First-principles data

Q: What does r²SCAN+rVV10 give for a neutral Se antisite on the Te site (site 4 of 6) in a sheet of Bi<sub>5</sub>SbSe<sub>3</sub>Te<sub>6</sub> (30 atoms per supercell) (remark: doubtful)?
A: The E<sub>vac</sub> − E<sub>VBM</sub> is 5.67 eV.